Calculated properties

alpha-Al2O3 (space group R-3c), magnesium–silicon defect pair (MgAl–SiAl), charge 0, atom: Mg with 6 O at 1.93 to 2.11 Å, part of the defect
functional: PBEsol ΔSCF on r2SCAN geometries
remark: such values missed their lab check, which had only other elements; the frozen core may make Mg's shifts 10 to 20% too large
Mg 2p core-level binding energy shift relative to substitutional Mg on the Al site in charge state -1: 0.54 eV

monoclinic ZrO2 (space group P21/c), germanium–magnesium defect pair (GeZr–MgZr), charge -2, atom: Mg with 7 O at 2.09 to 2.65 Å, part of the defect
functional: HSE06 ΔSCF on r2SCAN geometries
remark: such values missed their lab check, which had only other elements; the frozen core may make Mg's shifts 10 to 20% too large
Mg 2p core-level binding energy shift relative to substitutional Mg on the Zr site in charge state -2: 0.26 eV